{"formula": "bare RuAl(110)", "case": "C atom (bonded to H and 2 C, and to Ru of the surface; one of 4 alike) of intact adsorbed CpH, coverage 1.00 per nm²", "xc": "PBEsol ΔSCF on r2SCAN+rVV10 geometries", "remark": "not checked against measurements", "core-level C 1s binding-energy shift (relative to C bonded to H and 2 C in gaseous CpH, 1.35 and 1.50 Å from its heavy neighbours, after adding the adsorbate-free surface's work function) [eV]": -1.49}
{"formula": "hydroxylated hexagonal La2O3(0001) (10.0 OH/nm²)", "case": "C atom (in C3H9Si; bonded to 3 H and Si; one of 3 alike) of the adsorbed product of the step O-H* + SiMe3(NMe2) → O-SiMe3* + HNMe2, surface coverage 0.83 nm⁻²", "xc": "HSE06 ΔSCF on r2SCAN+rVV10 geometries", "remark": "not checked against measurements; one of several forms of this termination; the surface is metastable, as it has a lower form; the product may have lower forms; a little less sure, as it converged slowly", "core-level C 1s binding-energy shift (relative to C bonded to 3 H and Si in gaseous SiMe3(NMe2)) [eV]": -1.48}
{"formula": "clean (100) surface of TiN", "case": "C atom (bonded to N and 2 C; 4.2 Å above the adsorbate-free surface's top heavy atom) of intact adsorbed benzotriazole, surface coverage 0.86 nm⁻²", "xc": "RPBE ΔSCF on r2SCAN+rVV10 geometries", "remark": "not checked against measurements; the hole is probably overscreened in this small cell; a charge-transfer final state, so the main line may lie higher", "core-level C 1s binding-energy shift (relative to C bonded to N and 2 C in gaseous benzotriazole, 1.36, 1.39 and 1.41 Å from its heavy neighbours, after adding the adsorbate-free surface's work function) [eV]": -2.63}
{"formula": "a-SiO2 with OH coverage of 4.1 nm⁻²", "case": "C atom (in a molecule with no bond to the surface; bonded to 3 H and N; one of 8 alike) of intact adsorbed Mo(NMe2)4, surface coverage 0.69 nm⁻²", "xc": "PBEsol ΔSCF on r2SCAN+rVV10 geometries", "remark": "not checked against measurements; one small patch, and a learned potential made the glass; the surface is metastable, as it has a lower form; at best metastable, as a reacted form is lower", "core-level C 1s binding-energy shift (relative to C bonded to 3 H and N in gaseous Mo(NMe2)4) [eV]": 0.23}
{"formula": "nitrided SiO2 on the polar faces of 4H-SiC", "case": "C atom (bonded to 2 O at 1.37 to 1.39 Å and 2 Si at 1.90 to 1.92 Å; bonded to the added O; 0.5 Å into the 4H-SiC from the interface at the C face (000-1) of 4H-SiC) at interstitial O (charge 0; 0.5 Å into the 4H-SiC from the interface at the C face (000-1) of 4H-SiC) in a stack", "xc": "HSE06 ΔSCF", "remark": "atoms' shifts narrowly missed their lab check; one small model of the interface; a lower structure may be missing", "core-level C 1s binding-energy shift (relative to the same atom without the defect) [eV]": 1.52}
{"formula": "(2×2) phase of fcc-site O on Ir(111) at 1/4 ML coverage", "case": "C atom (bonded to H and 2 C, and to Ir of the surface) of intact adsorbed acetylacetone (enol), surface coverage 0.98 nm⁻²", "xc": "r2SCAN ΔSCF on r2SCAN+rVV10 geometries", "remark": "not checked against measurements; a bond of the surface opens", "core-level C 1s binding-energy shift (relative to C bonded to H and 2 C in gaseous Hacac, after adding the adsorbate-free surface's work function) [eV]": -1.10, "initial-state part of the C 1s shift (relative to C bonded to H and 2 C in gaseous Hacac, after adding the adsorbate-free surface's work function) [eV]": 1.66, "final-state (screening) part of the C 1s shift (relative to C bonded to H and 2 C in gaseous Hacac, after adding the adsorbate-free surface's work function) [eV]": -2.76}
{"formula": "4H-SiC", "sg": "P63mc", "case": "C_Si-N_C, 4H polytype, charge +1, on the Si site with 4 C at 1.88 to 1.89 Å and the C site with 4 Si at 1.88 to 1.90 Å, atom: C with 3 C at 1.53 Å, part of the defect", "xc": "r2SCAN ΔSCF", "remark": "such values missed their lab check; less sure, as charge may have moved towards the hole", "core-level C 1s binding-energy shift (relative to the mean over C's sites in the perfect crystal) [eV]": 3.79, "final-state (screening) part of the C 1s shift (relative to the mean over C's sites in the perfect crystal) [eV]": -0.62}
{"formula": "(0001) face of ruthenium with 25% of its hcp hollows filled by oxygen in a 2×2 superstructure", "case": "C atom (bonded to 2 C, and to 2 Ru of the surface; one of 2 alike) of intact adsorbed 3-hexyne, surface coverage 0.99 nm⁻²", "xc": "r2SCAN ΔSCF on r2SCAN+rVV10 geometries", "remark": "not checked against measurements", "core-level C 1s binding-energy shift (relative to C bonded to 2 C in gaseous hexyne, after adding the adsorbate-free surface's work function) [eV]": -1.05, "initial-state part of the C 1s shift (relative to C bonded to 2 C in gaseous hexyne, after adding the adsorbate-free surface's work function) [eV]": 2.46, "final-state (screening) part of the C 1s shift (relative to C bonded to 2 C in gaseous hexyne, after adding the adsorbate-free surface's work function) [eV]": -3.51}
{"formula": "Si0.5Ge0.5(100)-(2×1) with the dangling bond of every dimer atom saturated by one H", "case": "C atom (in C2H6Al; bonded to 3 H and Al; one of 2 alike) of reacted AlMe3 (split into C2H6Al (on Ge) and CH3 (on Si)), surface coverage 0.82 nm⁻²", "xc": "r2SCAN ΔSCF on r2SCAN+rVV10 geometries", "remark": "not checked against measurements; one random arrangement of the alloy; other products may be lower", "core-level C 1s binding-energy shift (relative to C bonded to 3 H and Al in gaseous AlMe3) [eV]": -1.34, "initial-state part of the C 1s shift (relative to C bonded to 3 H and Al in gaseous AlMe3) [eV]": 0.33, "final-state (screening) part of the C 1s shift (relative to C bonded to 3 H and Al in gaseous AlMe3) [eV]": -1.67}
{"formula": "β-Si3N4", "case": "C_Si-P_Si, charge +1, atom: C with 3 N at 1.38 to 1.41 Å, part of the defect", "xc": "PBEsol ΔSCF on r2SCAN geometries", "remark": "such values missed their lab check", "core-level C 1s binding-energy shift (relative to C on Si's site at charge 0) [eV]": -0.24}
{"formula": "bare bixbyite In2O3(111)", "case": "C atom (in C2H6N; bonded to 3 H and N; one of 2 alike) of the adsorbed product of the step SiMe3(NMe2) → SiMe3* + NMe2*, coverage 0.56 per nm²", "xc": "r2SCAN ΔSCF on r2SCAN+rVV10 geometries", "remark": "not checked against measurements; the product may have lower forms", "core-level C 1s binding-energy shift (relative to C bonded to 3 H and N in gaseous SiMe3(NMe2)) [eV]": -0.78, "initial-state part of the C 1s shift (relative to C bonded to 3 H and N in gaseous SiMe3(NMe2)) [eV]": 0.57, "final-state (screening) part of the C 1s shift (relative to C bonded to 3 H and N in gaseous SiMe3(NMe2)) [eV]": -1.35}
{"formula": "distorted, bare (100) slab of cubic TaN", "case": "C atom (bonded to H and 2 C, and to Ta of the surface) of intact adsorbed acetylacetone (enol), surface coverage 0.65 nm⁻²", "xc": "r2SCAN ΔSCF on r2SCAN+rVV10 geometries", "remark": "not checked against measurements; the thin slab distorts; the surface is metastable, as it has a lower form; the slab is probably too thin, so it may be 0.4 eV off; at best metastable, as a reacted form is lower", "core-level C 1s binding-energy shift (relative to C bonded to H and 2 C in gaseous Hacac, after adding the adsorbate-free surface's work function) [eV]": -2.11, "initial-state part of the C 1s shift (relative to C bonded to H and 2 C in gaseous Hacac, after adding the adsorbate-free surface's work function) [eV]": 0.54, "final-state (screening) part of the C 1s shift (relative to C bonded to H and 2 C in gaseous Hacac, after adding the adsorbate-free surface's work function) [eV]": -2.65}
{"formula": "H/Si(100)-(2×1) (1 ML, one H per dimer atom)", "case": "C atom (bonded to 2 H, and to 2 Si of the surface) of intact adsorbed CH2, surface coverage 0.85 nm⁻²", "xc": "HSE06 ΔSCF on r2SCAN+rVV10 geometries", "remark": "not checked against measurements; at best metastable, as a reacted form is lower; a bond of the surface opens", "core-level C 1s binding-energy shift (relative to C bonded to 4 H in gaseous CH4) [eV]": -3.34}
{"formula": "clean (110) surface of NiAl", "case": "C atom (bonded to 2 H, N and C; one of 2 alike) of intact adsorbed SiH3(NEt2), surface coverage 1.08 nm⁻²", "xc": "r2SCAN ΔSCF on r2SCAN+rVV10 geometries", "remark": "not checked against measurements; the hole is probably overscreened in this small cell", "core-level C 1s binding-energy shift (relative to C bonded to 2 H, N and C in gaseous SiH3(NEt2), after adding the adsorbate-free surface's work function) [eV]": -0.69, "final-state (screening) part of the C 1s shift (relative to C bonded to 2 H, N and C in gaseous SiH3(NEt2), after adding the adsorbate-free surface's work function) [eV]": -2.07}
{"formula": "a-InGaZnO4 with OH coverage of 6.9 nm⁻²", "case": "C atom (in CO; bonded to O, and to O and In of the surface) of reacted CO (turned into CHO2 (with OH from the slab, on In and Zn)), surface coverage 0.86 nm⁻²", "xc": "r2SCAN ΔSCF on r2SCAN+rVV10 geometries", "remark": "not checked against measurements; one small patch, and a learned potential made the glass; the surface is metastable, as it has a lower form; other products may be lower; less sure, as electrons probably drifted into a level that the hole pulls down", "core-level C 1s binding-energy shift (relative to C bonded to O in gaseous CO) [eV]": -3.54, "final-state (screening) part of the C 1s shift (relative to C bonded to O in gaseous CO) [eV]": -4.26}
{"formula": "adsorbate-free Rh(111)", "case": "C atom (bonded to O and 2 C, and to Rh of the surface; C-O 1.40 Å, C-C 1.44 to 1.50 Å, C-surface Rh 2.12 Å) of intact adsorbed acetylacetone (enol), surface coverage 1.01 nm⁻²", "xc": "r2SCAN ΔSCF on r2SCAN+rVV10 geometries", "remark": "not checked against measurements", "core-level C 1s binding-energy shift (relative to C bonded to O and 2 C in gaseous Hacac, 1.31, 1.38 and 1.49 Å from its heavy neighbours, after adding the adsorbate-free surface's work function) [eV]": -2.02, "initial-state part of the C 1s shift (relative to C bonded to O and 2 C in gaseous Hacac, 1.31, 1.38 and 1.49 Å from its heavy neighbours, after adding the adsorbate-free surface's work function) [eV]": 1.04, "final-state (screening) part of the C 1s shift (relative to C bonded to O and 2 C in gaseous Hacac, 1.31, 1.38 and 1.49 Å from its heavy neighbours, after adding the adsorbate-free surface's work function) [eV]": -3.06}
{"formula": "hydroxylated α-Al2O3(0001), with 15.3 bridging OH per nm²", "case": "C atom (in C2H6Al; bonded to 3 H and Al; C-Al 2.02 Å) of the adsorbed product of the step O-SiMe3* + Al2Me6 → O-Al2Me5* + SiMe4 (earlier: SiMe3(NMe2) binds at O-H and loses NMe2 as HNMe2), coverage 0.73 per nm²", "xc": "r2SCAN ΔSCF on r2SCAN+rVV10 geometries", "remark": "not checked against measurements; the product may have lower forms", "core-level C 1s binding-energy shift (relative to C bonded to 3 H and Al in gaseous Al2Me6) [eV]": -1.18, "initial-state part of the C 1s shift (relative to C bonded to 3 H and Al in gaseous Al2Me6) [eV]": -0.10, "final-state (screening) part of the C 1s shift (relative to C bonded to 3 H and Al in gaseous Al2Me6) [eV]": -1.08}
{"formula": "adsorbate-free W(110)", "case": "C atom (in C8H13Pt; bonded to 3 C and Pt) of reacted Pt(MeCp)Me3 (split into C8H13Pt (on W) and CH3 (on W)), surface coverage 0.88 nm⁻²", "xc": "PBEsol ΔSCF on r2SCAN+rVV10 geometries", "remark": "not checked against measurements; other products may be lower", "core-level C 1s binding-energy shift (relative to C bonded to 3 C and Pt in gaseous Pt(MeCp)Me3, after adding the adsorbate-free surface's work function) [eV]": -1.08}
{"formula": "hydroxylated monoclinic HfO2(-111), with 2.3 terminal OH and 2.3 bridging OH per nm²", "case": "C atom (in C7H9Ru; bonded to 2 H and 2 C) of the adsorbed product of the step O-H* + Ru(EtCp)2 → O-Ru(EtCp)* + EtCpH, coverage 0.76 per nm²", "xc": "r2SCAN ΔSCF on r2SCAN+rVV10 geometries", "remark": "not checked against measurements; the product may have lower forms", "core-level C 1s binding-energy shift (relative to C bonded to 2 H and 2 C in gaseous Ru(EtCp)2) [eV]": -0.17, "initial-state part of the C 1s shift (relative to C bonded to 2 H and 2 C in gaseous Ru(EtCp)2) [eV]": 0.66, "final-state (screening) part of the C 1s shift (relative to C bonded to 2 H and 2 C in gaseous Ru(EtCp)2) [eV]": -0.83}
{"formula": "diamond (C)", "case": "Ti_C defect, charge 0, atom: C with 3 C at 1.53 Å and 1 Ti at 2.06 Å, 2.1 Å from the defect", "xc": "PBEsol ΔSCF on r2SCAN geometries", "remark": "such values missed their lab check", "core-level C 1s binding-energy shift (relative to the perfect crystal) [eV]": -1.92}
{"formula": "bare NiSi(010), in the setting Pnma, whose b is the shortest axis", "case": "C atom (in C2H3O; bonded to O and C, and to Si and Ni of the surface) of reacted acetic acid (split into C2H3O (on Ni and Si) and OH (on Si)), coverage 0.89 per nm²", "xc": "PBEsol ΔSCF on r2SCAN+rVV10 geometries", "remark": "not checked against measurements; the thin slab distorts; the surface is metastable, as it has a lower form; other products may be lower", "core-level C 1s binding-energy shift (relative to C bonded to 2 O and C in gaseous AcOH, after adding the adsorbate-free surface's work function) [eV]": -5.86}
{"formula": "hydroxylated wurtzite ZnO(0001), with 5.6 bridging OH per nm²", "case": "C atom (bonded to 3 H and C) of intact adsorbed acetic acid, coverage 0.92 per nm²", "xc": "r2SCAN ΔSCF on r2SCAN+rVV10 geometries", "remark": "not checked against measurements; the slab has an unscreened polarization field; at best metastable, as a reacted form is lower; a bond of the surface opens", "core-level C 1s binding-energy shift (relative to C bonded to 3 H and C in gaseous AcOH) [eV]": -3.53, "initial-state part of the C 1s shift (relative to C bonded to 3 H and C in gaseous AcOH) [eV]": -2.14, "final-state (screening) part of the C 1s shift (relative to C bonded to 3 H and C in gaseous AcOH) [eV]": -1.39}
{"formula": "AlN(10-10) fully covered with Al-NH2 and N-H groups (one NH2 per top Al, one H per top N)", "case": "C atom (in CH3AlCl; bonded to 3 H and Al) of the adsorbed product of the step N-H* + AlMe2Cl → N-AlMeCl* + CH4, surface coverage 1.08 nm⁻²", "xc": "r2SCAN ΔSCF on r2SCAN+rVV10 geometries", "remark": "not checked against measurements; the product may have lower forms", "core-level C 1s binding-energy shift (relative to C bonded to 3 H and Al in gaseous AlMe2Cl) [eV]": -2.04, "initial-state part of the C 1s shift (relative to C bonded to 3 H and Al in gaseous AlMe2Cl) [eV]": -0.79, "final-state (screening) part of the C 1s shift (relative to C bonded to 3 H and Al in gaseous AlMe2Cl) [eV]": -1.25}
{"formula": "clean (110) surface of GaAs", "case": "C atom (bonded to 3 H and C) of intact adsorbed acetic acid, surface coverage 0.74 nm⁻²", "xc": "r2SCAN ΔSCF on r2SCAN+rVV10 geometries", "remark": "not checked against measurements", "core-level C 1s binding-energy shift (relative to C bonded to 3 H and C in gaseous AcOH) [eV]": -0.71, "initial-state part of the C 1s shift (relative to C bonded to 3 H and C in gaseous AcOH) [eV]": 1.01, "final-state (screening) part of the C 1s shift (relative to C bonded to 3 H and C in gaseous AcOH) [eV]": -1.72}